Simulation summary

ωB97M-V//r2SCAN+rVV10 gives the reaction Ag(OCH3)* → Ag vacancy + Ag(OCH3)(g) at a top Ag atom (originally bonded to 4 Cl) on (100) facet of AgCl (surface unit cell of 1.81 nm²) (remark: not checked against measurements; the whole slab distorted, so it may not be the real surface) a desorption energy of the etch product of 3.22 eV.

transition-state theory on r2SCAN+rVV10 with PBEsol's prefactor predicts that the Mo monomer on Ta(110) with a quarter of the first-layer atoms replaced by Mn (remark: not checked against measurements; the clean slab's structure differs between functionals; the added element's arrangement is assumed; the prefactor is assumed, and may be tenfold off) has a rate per path of exchange with a surface atom (25 °C) of 0.070 s⁻¹, a rate per path of exchange with a surface atom (100 °C) of 41 s⁻¹, a rate per path of exchange with a surface atom (250 °C) of 58000 s⁻¹ and a rate per path of exchange with a surface atom (400 °C) of 3.2e+06 s⁻¹.

PBEsol ΔSCF on r2SCAN+rVV10 geometries gives a Cl atom (bonded to Si of the surface; one of 2 alike) of reacted Si2Cl6 (split into Cl4Si2 (on N and Si) and 2 × Cl (on Si)) on bare (0001) β-Si3N4 (at a coverage of 0.67/nm²) (remark: not checked against measurements; the surface is metastable, as it has a lower form; other products may be lower) a core-level Cl 2p3/2 binding-energy shift (relative to Cl bonded to Si in gaseous Si2Cl6) of -1.56 eV.

LAK with a full core hole on r2SCAN geometries gives an O atom (neighbours Ga at 1.75 Å (which has 4 O), Ga at 1.78 Å (4 O)) in amorphous oxide of Ga and Zn in the atomic ratio 5:1 (sample 5, generated by quenching, no defect introduced, smeared by 1 eV, energy axis anchored to the peak position measured for ZnO) (remark: such values missed their lab check; a learned potential made the glass) a peak energy of the O K-edge absorption (5th of 5 peaks) of 547.3 eV.